Simulation summary

Sc6Ir3Cu2Ag (Immm) / DFT (LDA) (remark: doubtful: it includes the strain energy of another functional's geometry) / excess enthalpy over a mechanical mixture of Fm-3m Sc2IrCu and Fm-3m Sc2IrAg: 1.113 meV/atom